Computed values

Formula, Symmetry, Case, Theory, Remark, "Mean in-plane stress, positive in tension [GPa]"
La₂FeAlO₆, I4/m, (001) in-plane biaxial strain of +1.5%, HSE06, not the ground state, 4.508
Ba2Rh2Zn, R-3m, "-2.4% biaxial strain in the (0001) plane, other dimensions held", r2SCAN, -, -3.578
Ti₃AuN, Pm3̄m, (001) in-plane biaxial strain of +2%, HISS, -, 3.669
Ti₂Bi, I4/mmm, "(100) in-plane biaxial strain of +3%, no out-of-plane cell relaxation", HISS, -, 7.040
B7P2As3Sb2, R3m, +3.6% biaxial strain in the (11-20) plane, r2SCAN, -, 10.80
Ba₂ReH₇, Cm, "(001) in-plane biaxial strain of +1.6%, no out-of-plane cell relaxation", PET-OMat-S (machine-learned potential), -, 1.186
ordered Mo₀.₇₅W₀.₂₅O₃, P1, (001) in-plane biaxial strain of +3%, PBEsol, doubtful: two programs disagree under PBEsol, -0.475